First-principles data

intermetallic La₈Zn (#139) by MACE-MPA-0 (machine-learned potential) -> c44 24.47 GPa, ν (Hill average) 0.249, longitudinal sound velocity v_l (polycrystalline) 2.748 km/s, polycrystalline transverse sound velocity 1.588 km/s, Debye temperature from elastic constants 162.4 K
Li₃AcP₂ (lithium actinium phosphide) (#164) by HISS -> c44 44.57 GPa, ν (Hill average) 0.196, longitudinal sound velocity v_l (polycrystalline) 5.093 km/s, polycrystalline transverse sound velocity 3.133 km/s, Debye temperature from elastic constants 386.4 K
intermetallic Ti₂RuPtBi₂ (#122) by MACE-MPA-0 (machine-learned potential) -> c44 18.50 GPa, max. Γ phonon freq. (computed cell) 204.1 cm^-1, ν (Hill average) 0.420, longitudinal sound velocity v_l (polycrystalline) 3.682 km/s, polycrystalline transverse sound velocity 1.364 km/s, Debye temperature from elastic constants 167.0 K
intermetallic Ta₆CrRu (#139) by MACE-MPA-0 (machine-learned potential) -> c44 77.80 GPa, ν (Hill average) 0.357, longitudinal sound velocity v_l (polycrystalline) 4.986 km/s, polycrystalline transverse sound velocity 2.350 km/s, Debye temperature from elastic constants 307.5 K
intermetallic MgCu₃Ga₂ (#194) by PET-OMat-S (machine-learned potential) -> c44 15.70 GPa, ν (Hill average) 0.384, longitudinal sound velocity v_l (polycrystalline) 4.197 km/s, polycrystalline transverse sound velocity 1.821 km/s, Debye temperature from elastic constants 250.8 K
TaVGe (tantalum vanadium germanide) (#189) by SevenNet-l3i5 (machine-learned potential) -> c44 74.63 GPa, ν (Hill average) 0.357, longitudinal sound velocity v_l (polycrystalline) 4.636 km/s, polycrystalline transverse sound velocity 2.188 km/s, Debye temperature from elastic constants 295.1 K
SrMg2H6 (P-31m) by PET-OMat-S+D3(BJ) (machine-learned potential) -> c44 24.45 GPa, ν (Hill average) 0.280, longitudinal sound velocity v_l (polycrystalline) 5.596 km/s, polycrystalline transverse sound velocity 3.096 km/s, Debye temperature from elastic constants 440.7 K
V3W3Ge2 (R32) by PET-OMat-S (machine-learned potential) -> c44 119.1 GPa, ν (Hill average) 0.283, longitudinal sound velocity v_l (polycrystalline) 5.461 km/s, polycrystalline transverse sound velocity 3.003 km/s, Debye temperature from elastic constants 408.5 K
Zr₂Ni₄GaSb (zirconium nickel gallium antimonide) (#164) by MACE-MPA-0 (machine-learned potential) -> c44 73.26 GPa, ν (Hill average) 0.300, longitudinal sound velocity v_l (polycrystalline) 5.537 km/s, polycrystalline transverse sound velocity 2.962 km/s, Debye temperature from elastic constants 396.1 K
Sb₂ScAlO₆ (#160) by r²SCAN -> c44 27.84 GPa, mixing enthalpy with respect to R3m SbAlO₃ and R3m SbScO₃ 14.85 meV/atom, ν (Hill average) 0.308, longitudinal sound velocity v_l (polycrystalline) 5.538 km/s, polycrystalline transverse sound velocity 2.917 km/s, Debye temperature from elastic constants 412.7 K
intermetallic TiNi₂Al₅ (#139) by PET-OMat-S (machine-learned potential) -> c44 94.86 GPa, ν (Hill average) 0.224, longitudinal sound velocity v_l (polycrystalline) 7.263 km/s, polycrystalline transverse sound velocity 4.334 km/s, Debye temperature from elastic constants 593.6 K
intermetallic Ca₄PdAu₂Ag (#166) by PET-OMat-S (machine-learned potential) -> c44 16.99 GPa, ν (Hill average) 0.328, longitudinal sound velocity v_l (polycrystalline) 3.277 km/s, polycrystalline transverse sound velocity 1.657 km/s, Debye temperature from elastic constants 191.4 K